DFT results

| Formula | Theory | Interfacial energy γ [J/m2] |
|---|---|---|
| boron phosphide (110)–V₃Ge interface | r2SCAN | 1.21 |
| YB12 on ZnTe(001) | r2SCAN | 1.49 |
| InGaP₂ (001)–NbRh interface | r2SCAN | 0.02 |
| TiGe2 on AlAs(001) | r2SCAN | 1.03 |
| ScZn on GaN(10-10) | r2SCAN | -1.33 |
| indium arsenide (110)–nickel triphosphide interface | r2SCAN | 0.92 |
| c-BN (110)–niobium monoxide interface | r2SCAN | 1.15 |
| β-Ga₂O₃ (100)–Pd₃Sn interface | r2SCAN | 1.77 |
| cadmium telluride (001)–C₄₉-TiSi₂ interface | r2SCAN | 0.65 |
| Pd5In3 on ZnO(0001) | r2SCAN | 0.92 |
| 6H-SiC (0001)–palladium monosilicide interface | r2SCAN | 1.53 |
| Pt on ZnTe(110) | r2SCAN | 0.44 |
| cadmium telluride (110)–hafnium nitride interface | r2SCAN | 1.04 |
| Ru2B3 on Si(001) | r2SCAN | 1.10 |
| silicon (110)–diplatinum silicide interface, with segregated In | r2SCAN | 0.55 |
| F-terminated diamond (111)–zirconium carbide interface | r2SCAN | -4.31 |
| gallium nitride (10-10)–VNi₂ interface | r2SCAN | 1.76 |
| germanium (100)–TaNi₂Ga interface | r2SCAN | 0.95 |
| α-Ga₂O₃ (11-20)–niobium-tin interface | r2SCAN | -2.06 |
| Ga₂AsP (110)–trimolybdenum silicide interface | r2SCAN | 1.44 |
| germanium (111)–ScRh₃ interface | r2SCAN | -0.22 |
| W2B on AlN(0001) | r2SCAN | 3.17 |
| gallium nitride (0001)–molybdenum phosphide interface | r2SCAN | 1.22 |
| SiGe (100)–WIr₃ interface | r2SCAN | 0.54 |